- Rh (metallic rhodium) in Fm-3m, one phosphorus atom captured by a single vacancy, relative to the vacancy-free host, P adjacent to 12 Rh, PH3 as P source and H2 as by-product: RPBE on rescaled r2SCAN geometries (remark: not checked against measurements; it has a very soft mode at the vacancy, so its vibrations are rough) solution energy (with zero-point energy from r2SCAN) -0.28 eV
- amorphous silicon oxycarbide with 9% C and no H (modelled as Si42C10O64), one CO molecule, at one cell's lowest site, centred 3.07 Å from the nearest atom of the undisturbed glass, closest contact C to O 2.94 Å: PBE0-D3(BJ) on r2SCAN+rVV10 geometries (remark: not checked against measurements; the glass is a bond-switching model; for the intact gas, which may also react with the glass) solution energy (from the free gas, negative if bound) -0.33 eV